Calculated properties

When wurtzite AlN with Lu on 16.7% of the cation sites ((0001) film at 0% biaxial strain, one quasi-random Al40Lu8N48 cell) is calculated with r2SCAN+rVV10, the ECN(Al) is 4.0, the average length of bonds to Al is 1.904 angstrom, the ECN(Lu) is 4.0, the average length of bonds to Lu is 2.150 angstrom, the ECN(N) is 3.8 and the average length of bonds to N is 1.922 angstrom.
We ran r2SCAN+rVV10 on charge-compensated Al/Ge co-doped polar orthorhombic ZrO2 (Pca2_1) with Al on 6.25% and Ge on 3.12% of cation sites and vacancies on 1.56% of O sites (fully relaxed Zr29Al2GeO63 supercell, one special quasi-random structure) (remark: the polar phase is strongly distorted) and found that its ECN(Al) is 4.9, its average length of bonds to Al is 1.892 angstrom, its ECN(Zr) is 6.4, its average length of bonds to Zr is 2.133 angstrom, its ECN(Ge) is 5.7 and its average length of bonds to Ge is 1.896 angstrom.
We ran r2SCAN+rVV10 on zb-Al0.83Sc0.17N:In with In on 8.33% of cation sites (fully relaxed Al36Sc8In4N48 supercell, one special quasi-random structure) and found that its ECN(Al) is 4.0, its average length of bonds to Al is 1.905 angstrom, its ECN(Sc) is 4.0, its average length of bonds to Sc is 2.066 angstrom, its ECN(In) is 4.0 and its average length of bonds to In is 2.124 angstrom.
We ran r2SCAN+rVV10 on Al0.75Sc0.25N in the flat-layer P6_3/mmc-type hexagonal structure (planarity imposed), cation sites 18.8% occupied by Ge and 6.25% vacant for charge neutrality (fully relaxed Al24Sc12Ge9N48 supercell, one special quasi-random structure) and found that its ECN(Al) is 4.3, its average length of bonds to Al is 1.951 angstrom, its ECN(Ge) is 4.1, its average length of bonds to Ge is 1.904 angstrom, its ECN(Sc) is 4.8 and its average length of bonds to Sc is 2.108 angstrom.
When wurtzite-type AlN with scandium on 16.7% of the cation sites, filling adjoining basal planes sequentially (Al40Sc8N48 supercell, zero stress) is calculated with r2SCAN+rVV10, the ECN(Al) is 4.0, the average length of bonds to Al is 1.905 angstrom, the ECN(Sc) is 3.9, the average length of bonds to Sc is 2.028 angstrom, the ECN(N) is 3.9 and the average length of bonds to N is 1.919 angstrom.
We ran r2SCAN+rVV10 on zb-AlN:Cr with Cr on 50% of cation sites (fully relaxed Al24Cr24N48 supercell, one special quasi-random structure) (remark: an electronic state is unsure) and found that its ECN(Al) is 4.0, its average length of bonds to Al is 1.886 angstrom, its ECN(Cr) is 4.0, its average length of bonds to Cr is 1.937 angstrom, its ECN(N) is 4.0 and its average length of bonds to N is 1.909 angstrom.
We ran r2SCAN+rVV10 on layered hexagonal AlN co-doped with 8.33 cat% Ca and 8.33 cat% Si, held flat (εxx = εyy = +3% referred to the wurtzite phase's (0001) plane, one SQS realization, Al40Ca4Si4N48) and found that its ECN(Al) is 4.0, its average length of bonds to Al is 1.895 angstrom, its ECN(Ca) is 4.7, its average length of bonds to Ca is 2.164 angstrom, its ECN(Si) is 4.3 and its average length of bonds to Si is 1.824 angstrom.
When planar-constrained hexagonal h-AlN with 8.33% of the cations replaced by Gd (εxx = εyy = -3% referred to the wurtzite phase's (0001) plane, one SQS realization, Al44Gd4N48) is calculated with r2SCAN+rVV10, the ECN(Al) is 3.4, the average length of bonds to Al is 1.807 angstrom, the ECN(Gd) is 3.4, the average length of bonds to Gd is 2.157 angstrom, the ECN(N) is 3.2 and the average length of bonds to N is 1.810 angstrom.
When non-polar orthorhombic (Pbcn) HfO2 with Al on 6.25% of the cation sites, compensating vacancies on 1.56% of the O sites and uncompensated vacancies on 1.56% of the O sites (stress-free, one quasi-random Hf30Al2O62 cell) is calculated with r2SCAN+rVV10, the ECN(Al) is 5.4, the average length of bonds to Al is 1.907 angstrom, the ECN(Hf) is 5.7, the average length of bonds to Hf is 2.076 angstrom, the ECN(O) is 2.9 and the average length of bonds to O is 2.063 angstrom.
When wurtzite-structure AlN containing 4.17 at.% magnesium and 4.17 at.% zirconium relative to total cations (fully relaxed Al44Mg2Zr2N48 supercell, one special quasi-random structure) is calculated with r2SCAN+rVV10, the ECN(Al) is 4.0, the average length of bonds to Al is 1.893 angstrom, the ECN(Mg) is 4.0, the average length of bonds to Mg is 2.042 angstrom, the ECN(Zr) is 4.0 and the average length of bonds to Zr is 2.049 angstrom.
When Ti-substituted Al0.67Sc0.33N in the rocksalt structure (cation-site occupancy: 6.25% Ti, 2.08% compensating vacancies) (fully relaxed Al28Sc16Ti3N48 supercell, one special quasi-random structure) is calculated with r2SCAN+rVV10, the ECN(Al) is 5.8, the average length of bonds to Al is 2.066 angstrom, the ECN(Sc) is 5.9, the average length of bonds to Sc is 2.166 angstrom, the ECN(Ti) is 5.7 and the average length of bonds to Ti is 2.068 angstrom.
When rs-AlN doped with 4.17 cation% Ca and 4.17 anion% O (fully relaxed Al46Ca2N46O2 supercell, one special quasi-random structure) is calculated with r2SCAN+rVV10, the ECN(Al) is 5.9, the average length of bonds to Al is 2.025 angstrom, the ECN(Ca) is 6.0, the average length of bonds to Ca is 2.199 angstrom, the ECN(O) is 5.3 and the average length of bonds to O is 2.064 angstrom.
When zinc blende AlN co-doped with 4.17% Zn and 2.08% V on the cation sites (fully relaxed Al45Zn2VN48 supercell, one special quasi-random structure) is calculated with r2SCAN+rVV10, the ECN(Al) is 4.0, the average length of bonds to Al is 1.889 angstrom, the ECN(V) is 4.0, the average length of bonds to V is 1.820 angstrom, the ECN(Zn) is 4.0 and the average length of bonds to Zn is 2.015 angstrom.
We ran r2SCAN+rVV10 on tetragonal P42/nmc HfO2 with Al substituting 12.5% of the cation sites and charge-compensating vacancies on 3.12% of the O sites (Hf28Al4O62 SQS supercell, one configuration, matched to the polar phase's (001) plane at +2% biaxial strain, own lowest-energy orientation) (remark: the tetragonal cell is distorted, and is tetragonal only on average) and found that its ECN(Al) is 4.2, its average length of bonds to Al is 1.806 angstrom, its ECN(Hf) is 6.2, its average length of bonds to Hf is 2.122 angstrom, its ECN(O) is 2.9 and its average length of bonds to O is 2.069 angstrom.
We ran r2SCAN+rVV10 on rock salt AlN with B on 12.5% of the cation sites and Y on 12.5% of the cation sites (stress-free, one quasi-random Al36B6Y6N48 cell) and found that its ECN(Al) is 5.1, its average length of bonds to Al is 2.010 angstrom, its ECN(Y) is 5.6, its average length of bonds to Y is 2.288 angstrom, its ECN(B) is 3.0 and its average length of bonds to B is 1.485 angstrom.
When boron-doped wurtzite AlN (8.33% of cation sites) ((0001) film, equibiaxial strain +3%, one SQS realization, cell contents Al44B4N48) is calculated with r2SCAN+rVV10, the ECN(Al) is 4.0, the average length of bonds to Al is 1.911 angstrom, the ECN(B) is 3.9, the average length of bonds to B is 1.679 angstrom, the ECN(N) is 3.8 and the average length of bonds to N is 1.877 angstrom.
We ran r2SCAN+rVV10 on rock salt Al0.67Sc0.33N with Ga on 25% of the cation sites (stress-free, one quasi-random Al20Sc16Ga12N48 cell) and found that its ECN(Al) is 5.9, its average length of bonds to Al is 2.076 angstrom, its ECN(Sc) is 5.9, its average length of bonds to Sc is 2.174 angstrom, its ECN(Ga) is 5.8 and its average length of bonds to Ga is 2.117 angstrom.
When zincblende Al0.67Sc0.33N doped with O on 6.25% of anion sites and compensated by vacancies on 2.08% of cation sites (fully relaxed Al31Sc16N45O3 supercell, one special quasi-random structure) is calculated with r2SCAN+rVV10, the ECN(Al) is 4.0, the average length of bonds to Al is 1.901 angstrom, the ECN(Sc) is 4.0, the average length of bonds to Sc is 2.073 angstrom, the ECN(N) is 3.8 and the average length of bonds to N is 1.948 angstrom.
When rock salt Al0.67Sc0.33N with Y on 4.17% of the cation sites (stress-free, one quasi-random Al30Sc16Y2N48 cell) is calculated with r2SCAN+rVV10, the ECN(Al) is 5.8, the average length of bonds to Al is 2.082 angstrom, the ECN(Sc) is 5.9, the average length of bonds to Sc is 2.172 angstrom, the ECN(Y) is 5.9 and the average length of bonds to Y is 2.237 angstrom.
We ran r2SCAN+rVV10 on t-phase (P42/nmc) Hf0.5Zr0.5O2 with Al and Gd dopants on 6.25% and 6.25% of the cation sites and compensating vacancies on 3.12% of the O sublattice (fully relaxed Hf14Zr14Al2Gd2O62 supercell, one special quasi-random structure) (remark: the tetragonal cell is distorted, and is tetragonal only on average) and found that its ECN(Al) is 4.3, its average length of bonds to Al is 1.829 angstrom, its ECN(Hf) is 6.7, its average length of bonds to Hf is 2.133 angstrom, its ECN(Zr) is 6.5 and its average length of bonds to Zr is 2.142 angstrom.
When antipolar orthorhombic HfO2 (Pbca) with 6.25 cat.% Al, 3.12 cat.% Ti and charge-compensating oxygen vacancies (1.56% of O sites) (fully relaxed Hf29Al2TiO63 supercell, one special quasi-random structure) is calculated with r2SCAN+rVV10, the ECN(Al) is 5.7, the average length of bonds to Al is 1.968 angstrom, the ECN(Hf) is 6.7, the average length of bonds to Hf is 2.126 angstrom, the ECN(Ti) is 5.2 and the average length of bonds to Ti is 1.960 angstrom.
We ran r2SCAN+rVV10 on rutile TiO2 with 1 Al for Ti and 1 Ta for Ti in 8 formula units (lowest arrangement found, (110) film clamped to the lattice of IrO2, space group Cm) (remark: not checked against measurements; for one orientation of the dopants) and found that its effective co-ordination number of aluminum is 5.9, its Δr_max(Al) from the ideal site is 0.08 angstrom, its mean Ta–X distance (X = bonded atom) is 1.984 angstrom, its shortest nearest-neighbour bond length at Ta sites is 1.914 angstrom, its effective co-ordination number of tantalum is 5.8 and its Δr_max(Ta) from the ideal site is 0.10 angstrom.
We ran r2SCAN+rVV10 on gallium-doped wurtzite Al0.67Sc0.33N (8.33% of cation sites) ((0001) film, equibiaxial strain +2%, one SQS realization, cell contents Al28Sc16Ga4N48) and found that its ECN(Al) is 4.0, its average length of bonds to Al is 1.920 angstrom, its ECN(Sc) is 4.1, its average length of bonds to Sc is 2.096 angstrom, its ECN(Ga) is 4.0 and its average length of bonds to Ga is 1.972 angstrom.
We ran r2SCAN+rVV10 on wurtzite AlN with In on 8.33% of the cation sites and La on 8.33% of the cation sites (stress-free, one quasi-random Al40In4La4N48 cell) and found that its ECN(Al) is 4.0, its average length of bonds to Al is 1.907 angstrom, its ECN(In) is 4.0, its average length of bonds to In is 2.133 angstrom, its ECN(La) is 4.0 and its average length of bonds to La is 2.310 angstrom.